cubic diamond (carbon), arsenic substitutional adjacent to a nitrogen substitutional (As_C–N_C), charge state 0, Cs symmetry | PBEsol at r2SCAN's lattice (remark: further local modes may be missing) | average N–C bond length over 2 bonds to the defect N: 1.375 Å
4H-carborundum, nitrogen interstitial adjacent to an oxygen interstitial (Nᵢ–Oᵢ), 4H polytype, charge state +1, point group Cs | PBEsol at r2SCAN's lattice | average N–C bond length over 2 bonds to the defect N: 1.458 Å | O-C bond distance at the defect site: 1.443 Å